{"formula": "tetragonal Ga4In4Mg5Se17", "sg": "I-4", "xc": "r²SCAN+rVV10", "ΔE_f [eV per atom]": -0.94}